Calculated properties

W(110) (clean surface), surface W atom (bonded to 10 W, and to C of the adsorbate; level with the adsorbate-free surface's top heavy atom) beside intact adsorbed CF3COOH, adsorbed at an areal density of 0.88/nm²
functional: r2SCAN ΔSCF on r2SCAN+rVV10 geometries
remark: its lab check passed, but had no case like this
W 4f7/2 core-level binding energy relative to E_F (calibrated against one experimental peak): 31.07 eV
ΔBE(W 4f7/2) vs. the substrate peak: -0.32 eV
initial-state part of BE(W 4f7/2) − BE(substrate W 4f7/2): -0.16 eV
final-state component of the W 4f7/2 CLS (referenced to the substrate line): -0.16 eV